DFT results

Y2PtGe (No. 38) was studied in hybrid DFT (HSE06), where its density of states N(E) averaged over approximately EF ± 0.2 eV equals 0.372 states/eV per atom and its mean magnitude of the group velocity on the Fermi surface equals 4.791 10⁵ m/s.